DFT results

| Compound | System | Method | Remark | Result |
|---|---|---|---|---|
| fluorinated monoclinic HfO2(-111), with 18.3 F per nm² | surface Hf atom (bonded to 3 O and 4 F, and to O of the adsorbate; 2.2 Å below the adsorbate-free surface's top heavy atom) beside intact adsorbed RuO4, coverage 0.76 per nm² | PBEsol ΔSCF on r2SCAN+rVV10 geometries | its lab check passed, but had no case like this; the surface is metastable, as it has a lower form; a bond of the surface opens; less sure for a transition metal in a compound | Hf 4f7/2 binding energy shift relative to the substrate peak 0.98 eV |
| α-cristobalite SiO2(101) with 4.9 single silanols per nm² | Hf atom (in Cl2H2HfN; bonded to N and 2 Cl, and to 2 O of the surface) of the adsorbed product of the step O-HfCl3* + NH3 → O-HfCl2(NH2)* + HCl (earlier: HfCl4 binds at O-H and loses Cl as HCl), coverage 0.61 per nm² | HSE06 ΔSCF on r2SCAN+rVV10 geometries | not checked against measurements; the product may have lower forms; less sure for a transition metal in a compound | Hf 4f7/2 binding energy shift relative to Hf bonded to 4 Cl in gas-phase HfCl4 -1.28 eV |